Computed values

compound & case & method & remark & anion vertical detachment energy [eV] \\
\hline
gaseous C7F8 & name: octafluorotoluene & ωB97M-V//ωB97X-D3(BJ) & not checked against measurements & 1.91 \\
gaseous TaCl & name: tantalum monochloride & ωB97M-V//ωB97X-D3(BJ) & not checked against measurements; not a one-electron transition, so may not be a spectrum's first strong band & 1.33 \\